Calculated properties

Crystal & System & Method & Remark & Result \\
\hline
Si dangling-bond defect of the Si_2O≡Si type near the interface of SiO₂ on Si(001) & 1.2 Å into the Si from interface 1, total charge 0, reaction: Si-H + HCl → Si-Cl + H2 & r²SCAN & one path at one site in one model; not checked against measurements & transition state (TS) energy with the non-interacting neutral passivated defect and HCl gas molecule as the reference 1.41 eV; E_final − [E(isolated neutral passivated site) + E(HCl, gas)] -0.85 eV; reaction energy from isolated reactants to isolated products -0.83 eV \\
Ge dangling-bond defect of the Ge_2O≡Ge type near the interface of GeO₂ on Ge(001) & 0.9 Å into the Ge from interface 1, total charge 0, reaction: among the atoms of Ge-H + HCl, a step that breaks Ge-H and O-H and forms Ge-Cl and H-H & r²SCAN+rVV10 & one path at one site in one model; a more direct path may be much lower; not checked against measurements & transition state (TS) energy with the non-interacting neutral passivated defect and HCl gas molecule as the reference 1.11 eV \\